Computed values

potassium strontium rhodium hydride (KSrRhH6) in F-43m; r²SCAN; calculated largest spacing between adjacent energy levels near the Fermi level 3.360 eV; calculated ε(lowest unoccupied) − ε(highest occupied) 3.360 eV